Calculated properties

Within r2SCAN+rVV10, K2Au2ThTe4 (space group C2/m) is found to have an average net Bader charge per K atom of 0.80 e, an average net Bader charge per Au atom of -0.39 e, an average net Bader charge per Th atom of 2.05 e and an average net Bader charge per Te atom of -0.72 e.

Within DFT-r2SCAN, TlHgScF6 (space group P312) is found to have a scandium 3d occupation number per atom of 1.0, a band center ε_3d − E_VBM of occupied Sc states of -3.39 eV, a fluorine 2p occupation number per atom of 5.6 and a band center ε_2p − E_VBM of occupied F states of -2.76 eV.

Ba3AgAl4 (space group #59) was studied in DFT-r2SCAN, where its ε″ (interband, 3 eV) equals 10 and its ε″ (interband, 5 eV) equals 4.4.

Mn2FeGaN (space group C2/m) was studied in DFT-r2SCAN, where its G equals 78.9 GPa, its Young's modulus of elasticity equals 196 GPa, its Poisson coefficient equals 0.24, its crystallographic density Dx equals 6.93 g cm⁻³, its bulk modulus of elasticity equals 127 GPa and its universal anisotropy factor AU equals 0.11.

Within r2SCAN+U, TlCr3O8 (space group #12) is found to have an electron effective mass for density of states calculations of 8.0 m₀, a Nc at 300 K of 5.7e+20 per cm³, a separation between the lowest conduction band and the next one of the same spin of 0.04 eV, a hole effective mass of 7.0 m₀, a m*_DOS,h of 7.7 m₀ and an effective density of states in the valence band at 300 K of 5.4e+20 per cm³.

Within DFT-HSE06, Tl3AgMg2F9 (space group #12) is found to have a theoretical electronic band gap of 1.48 eV.

Within r2SCAN shifted to the HSE06 gap, ZnAl2Se4 (space group #111) is found to have a long-wavelength refractive index of 2.39, a high-frequency dielectric constant ε∞ of 5.70, an optical constant n at 589 nm of 2.51, a static electronic birefringence of 0.012, a birefringence at a wavelength of 589 nm of 0.010 and an Abbe coefficient of 15.

orthorhombic YAlO3 was studied in DFT-r2SCAN, where its average net Bader charge per Y atom equals 2.24 e, its average net Bader charge per Al atom equals 2.59 e and its average net Bader charge per O atom equals -1.61 e.

ScInAl2 (space group P4/mmm) was studied in DFT-r2SCAN, where its average net Bader charge per Sc atom equals 1.31 e, its average net Bader charge per In atom equals -0.92 e and its average net Bader charge per Al atom equals -0.19 e.

Within r2SCAN+rVV10, C8H7CoN3O2S2 (space group P-1) is found to have an elastic tensor component C24 of 0.5 GPa, an elastic tensor component C25 of 0.4 GPa, an elastic tensor component C26 of 4.1 GPa, an elastic tensor component C34 of 0.4 GPa, an elastic tensor component C35 of 3.6 GPa and an elastic tensor component C36 of -4.8 GPa.

Bi10O12(SeO4)3 (space group #5) was studied in DFT-r2SCAN, where its electron effective mass for density of states calculations equals 1.0 m₀, its Nc at 300 K equals 2.7e+19 per cm³, its gap to the next-higher conduction band equals 0.18 eV, its hole effective mass equals 5.8 m₀, its m*_DOS,h equals 10 m₀ and its effective density of states in the valence band at 300 K equals 8.2e+20 per cm³.

K2Tb2ZrS6 (space group #12) was studied in r2SCAN+rVV10, where its V/N equals 26.7 Å3/atom.